formula; case; method; aluminum-iodine distance in the activated complex (bond being broken) [Å]; abs(ν_imag) at the TS, rigid slab [1/cm]; Q_ads^TS (Bader, net) [e]; ZPE(TS) − ZPE(reactant state) [eV]
reaction Al(hfac)I2* → Al(hfac)I* + I* on Al/Cu-terminated θ-CuAl2(101); hfac: hexafluoroacetylacetonate; rev-vdW-DF2; 3.83; 22; -1.44; 0.00